First-principles data

ScAgAs2, (101) film, about 11 Å thick (on the ordered crystal's own axes), with Li for the outermost Ag by DFT (r2SCAN) => density of states within about 0.2 eV of the Fermi level 0.377 states/eV per atom
(0 1 0)-oriented monoclinic V₃Se₄ surface (C2/m, #12), 8.3 Å slab by DFT (LDA) (remark: not the ground state; doubtful) => density of states within about 0.2 eV of the Fermi level 0.660 states/eV per atom, spin polarisation near the Fermi level 45.11 %, largest spin moment on one atom 1.998 μB
NbPd2, (010) film, about 10 Å thick, with Ni for the outermost Pd by DFT (r2SCAN) => density of states within about 0.2 eV of the Fermi level 0.966 states/eV per atom
(0 1 0)-oriented monoclinic CuTi₄Si₄ surface (C2/m, #12), 7.2 Å slab by hybrid DFT (HSE06) => density of states within about 0.2 eV of the Fermi level 0.624 states/eV per atom
tetragonal Ni₅FeMn₄ (P4/mmm, #123) by r²SCAN+rVV10 => density of states within about 0.2 eV of the Fermi level 0.587 states/eV per atom, spin polarisation near the Fermi level -50.18 %, largest spin moment on one atom 3.824 μB
Co₄TiGe₆, (100)-oriented film, thickness t ≈ 9 Å (ordered-cell indices) by DFT (r2SCAN) => density of states within about 0.2 eV of the Fermi level 0.408 states/eV per atom, spin polarisation near the Fermi level 8.60 %, largest spin moment on one atom 1.682 μB
(11-20)-oriented rhombohedral MoTi₃C₄ surface (R-3m, #166), 7.6 Å slab by DFT-PBEsol => density of states within about 0.2 eV of the Fermi level 0.380 states/eV per atom
(11-20)-oriented rhombohedral Cu₂Sb₃ surface (R-3c, #167), 14.0 Å slab by HISS (remark: doubtful) => density of states within about 0.2 eV of the Fermi level 0.287 states/eV per atom
trigonal Ga₂Mo₃VC₂ (P3m1, #156) by DFT (r2SCAN) => density of states within about 0.2 eV of the Fermi level 0.640 states/eV per atom
(1 0 0)-oriented CrB-type manganese monoboride surface, 7.3 Å slab by SOGGA => density of states within about 0.2 eV of the Fermi level 0.779 states/eV per atom, spin polarisation near the Fermi level -22.06 %, largest spin moment on one atom 3.103 μB
Ti2MoCu (Fm-3m), (110) surface, 4.3 Å film by DFT-PBEsol => density of states within about 0.2 eV of the Fermi level 1.408 states/eV per atom
ScGeTe4 (Cmc21), sheet, 1 layer by SOGGA => density of states within about 0.2 eV of the Fermi level 0.416 states/eV per atom
(0 1 0)-oriented orthorhombic Ni₆Pt₅Mn surface (Cmmm, #65), 5.6 Å slab by DFT (r2SCAN) => density of states within about 0.2 eV of the Fermi level 0.961 states/eV per atom, spin polarisation near the Fermi level -66.55 %, largest spin moment on one atom 3.936 μB
(11-20)-oriented hexagonal Nb₂CN surface (P-6m2, #187), 7.5 Å slab by v2-sregTM => density of states within about 0.2 eV of the Fermi level 0.663 states/eV per atom
CuZr₆As₂, (10-10)-oriented film, ~13 Å thick, indexed on the ordered crystal's axes, outermost Zr replaced by Hf by optPBE-vdW => density of states within about 0.2 eV of the Fermi level 0.948 states/eV per atom
(0 1 0)-oriented orthorhombic In₂CuCa surface (Cmcm, #63), 10.6 Å slab by DFT-PBEsol => density of states within about 0.2 eV of the Fermi level 0.369 states/eV per atom
tetragonal Ru₅TiSi₄ (P4/mmm, #123) by HISS => density of states within about 0.2 eV of the Fermi level 0.128 states/eV per atom
Sc2SbTe (R-3m), (11-20) surface, 4.1 Å film by DFT (r2SCAN) => density of states within about 0.2 eV of the Fermi level 0.853 states/eV per atom
vanadium monoxide, (11-20)-oriented film, ~9 Å thick, outermost O replaced by S by DFT (r2SCAN) (remark: doubtful: the cells may be in different spin or electronic states, so their differences needn't come from the stated change) => density of states within about 0.2 eV of the Fermi level 0.666 states/eV per atom
(1 0 0)-oriented tetragonal NiPt₂ surface (I4/mmm, #139), 8.1 Å slab by hybrid DFT (HSE06) => density of states within about 0.2 eV of the Fermi level 0.442 states/eV per atom, spin polarisation near the Fermi level -46.73 %, largest spin moment on one atom 1.414 μB
rhombohedral Rh₃IrMg₄ (R-3m, #166) by r²SCAN+D3(BJ) => density of states within about 0.2 eV of the Fermi level 0.593 states/eV per atom
(0 0 1)-oriented orthorhombic Sc₃SeS₂ surface (Immm, #71), 5.6 Å slab by MS-B86bl => density of states within about 0.2 eV of the Fermi level 0.822 states/eV per atom
(11-20)-oriented rhombohedral Ni₂SrGe surface (R-3m, #166), 6.1 Å slab by DFT-PBEsol => density of states within about 0.2 eV of the Fermi level 0.699 states/eV per atom
MoNi2 (I4/mmm), (001) surface, 5.4 Å film by vdW-DF3-opt1 => density of states within about 0.2 eV of the Fermi level 0.999 states/eV per atom